Computed values

Formula, Symmetry, System, Method, Remark, Result
N1 Ta1, "P-6m2, #187", rhenium interstitial, DFT (r2SCAN), not checked against measurements, E_sol(Re) vs. bulk Re 13.96 eV
Al2 Pt1, "Fm-3m, #225", "sodium on the aluminum site, rich limits set by the pure elements or spontaneous vacancies, ignoring other compounds", RPBE on r2SCAN geometries, not checked against measurements, "solution energy of Na under Pt-rich conditions, relative to bulk Na 0.55 eV; solution energy of Na under Al-rich conditions, relative to bulk Na 1.87 eV"
Rh1 Si1, "Pnma, #62", osmium interstitial, RPBE on r2SCAN geometries, not checked against measurements; it pushes an atom of Rh off its site, E_sol(Os) vs. bulk Os 3.35 eV
Ni3 Si1, "Pm-3m, #221", cobalt on the silicon site, RPBE on r2SCAN geometries, not checked against measurements, "defect formation energy of dissolved Co, chemical potentials fixed by bulk Co and bulk Si 2.28 eV"
Si1 Ti1, "Pnma, #62", "vanadium on the silicon site, rich limits set by the pure elements or spontaneous vacancies, ignoring other compounds", RPBE on r2SCAN geometries, not checked against measurements, "solution energy of V under Ti-rich conditions, relative to bulk V 0.94 eV; solution energy of V under Si-rich conditions, relative to bulk V 2.41 eV"
Mo1 Si2, "I4/mmm, #139", lanthanum on the molybdenum site, RPBE on r2SCAN geometries, not checked against measurements; may not be converged with the cell's size, "defect formation energy of dissolved La, chemical potentials fixed by bulk La and bulk Mo 6.40 eV"
TiAlN2, I41/amd, "interstitial Cd, an ordered alloy", PBEsol on r2SCAN geometries, "not checked against measurements; a lower, disordered structure isn't counted; it pushes an atom of Ti off its site", E_sol(Cd) vs. bulk Cd 12.12 eV
Al2 Au1, "Fm-3m, #225", "boron interstitial, most stable site, B taken from α-rhombohedral B", r2SCAN+rVV10 on rescaled r2SCAN geometries, "not checked against measurements; the lowest interstitial has a host atom off its site, which may take a high barrier to reach", dissolution energy neglecting zero-point vibrations 2.70 eV
Pd2 Si1, "P-62m, #189", "platinum on the silicon site, the lowest of the inequivalent sites, rich limits set by the pure elements or spontaneous vacancies, ignoring other compounds", PBEsol on r2SCAN geometries, not checked against measurements, "solution energy of Pt under Pd-rich conditions, relative to bulk Pt 0.24 eV; solution energy of Pt under Si-rich conditions, relative to bulk Pt 2.53 eV"
GeO2 (amorphous), -, "one H2O molecule, at one cell's lowest site, centred 2.35 Å from the nearest atom of the undisturbed glass, closest contact H to O 1.74 Å", r2SCAN+rVV10, not checked against measurements; a learned potential made the glass, "solution energy (relative to the free gas, negative if bound) -0.93 eV; zero-point energy (ZPE) contribution to the energy of solution 0.14 eV"
Al2SiO5 (amorphous), -, "one Ne atom, at one cell's lowest site, centred 2.54 Å from the nearest atom of the undisturbed glass, closest contact Ne to O 2.61 Å", PBE0-D3(BJ) on r2SCAN+rVV10 geometries, not checked against measurements; a learned potential made the glass, "solution energy (relative to the free gas, negative if bound) 0.17 eV"
Ru1 Si1, "Pm-3m, #221", calcium on the ruthenium site, PBEsol on r2SCAN geometries, not checked against measurements; may not be converged with the cell's size, "defect formation energy of dissolved Ca, chemical potentials fixed by bulk Ca and bulk Ru 4.04 eV"
interstitial Ir in amorphous Nb2O5, -, "charge +1, Fermi level at mid-gap, mean over cells' lowest sites", PBEsol on r2SCAN geometries, not checked against measurements; a learned potential made the glass; the glass settled further in some cells, solution energy with bulk iridium as the reference state 1.63 eV; solution energy relative to an isolated Ir atom -6.75 eV
an extra Mo atom in densified amorphous SiO2, -, "charge +3, Fermi level at mid-gap, mean over cells' lowest sites", PBEsol on r2SCAN geometries, not checked against measurements; the glass is a bond-switching model, solution energy with bulk molybdenum as the reference state 7.07 eV; solution energy relative to an isolated Mo atom -0.05 eV
IrSi, Pnma, Pd on Si's site, RPBE on r2SCAN geometries, not checked against measurements, "defect formation energy of dissolved Pd, chemical potentials fixed by bulk Pd and bulk Si 2.84 eV"
NiSi2, Fm-3m, Ag on Si's site, PBEsol on r2SCAN geometries, not checked against measurements, "defect formation energy of dissolved Ag, chemical potentials fixed by bulk Ag and bulk Si 0.40 eV"
Al1 Rh1, "Pm-3m, #221", scandium on the rhodium site, optB86b-vdW on r2SCAN geometries, not checked against measurements; may not be converged with the cell's size, "defect formation energy of dissolved Sc, chemical potentials fixed by bulk Sc and bulk Rh 2.29 eV"
Al1 Mo3, "Pm-3n, #223", "beryllium on the molybdenum site, rich limits set by the pure elements or spontaneous vacancies, ignoring other compounds", optB86b-vdW on r2SCAN geometries, not checked against measurements, "solution energy of Be under Mo-rich conditions, relative to bulk Be 1.67 eV; solution energy of Be under Al-rich conditions, relative to bulk Be 1.36 eV"
Al1 Ti1, "P4/mmm, #123", "bound Cl–vacancy pair, with the vacancy on the Al site,, Cl next to 4 Ti and 4 Al, including the vacancy's formation, Cl taken from HCl with release of H2, removed Al referred to the pure element", PBEsol on rescaled r2SCAN geometries, "not checked against measurements; run without spin, though r2SCAN would give the crystal moments", dissolution energy neglecting zero-point vibrations 2.13 eV; ΔE_sol (with r2SCAN ZPE correction) 2.13 eV
C2 Si1 Ti3, "P63/mmc, #194", tantalum on the silicon site, PBEsol on r2SCAN geometries, not checked against measurements, "defect formation energy of dissolved Ta, chemical potentials fixed by bulk Ta and bulk Si 2.10 eV"
Al1 C1 Ta2, "P63/mmc, #194", lithium on the aluminum site, DFT (r2SCAN), not checked against measurements, "defect formation energy of dissolved Li, chemical potentials fixed by bulk Li and bulk Al 1.19 eV"
Ni2 Si1, "Pnma, #62", "bound P–vacancy pair, with the vacancy on the Si site,, P next to 9 Ni, including the vacancy's formation, P taken from P2 gas, removed Si referred to the pure element", r2SCAN+rVV10 on rescaled r2SCAN geometries, not checked against measurements, dissolution energy neglecting zero-point vibrations -0.74 eV; ΔE_sol (with r2SCAN ZPE correction) -0.71 eV
Ir1 O2, "P42/mnm, #136", "antimony on the oxygen site, rich limits set by the pure elements or spontaneous vacancies, ignoring other compounds", DFT (r2SCAN), not checked against measurements, "solution energy of Sb under Ir-rich conditions, relative to bulk Sb 6.10 eV; solution energy of Sb under O-rich conditions, relative to bulk Sb 7.53 eV"
Al3 Ru2, "I4/mmm, #139", "antimony on the aluminum site, the lowest of the inequivalent sites", RPBE on r2SCAN geometries, not checked against measurements, "defect formation energy of dissolved Sb, chemical potentials fixed by bulk Sb and bulk Al 1.29 eV"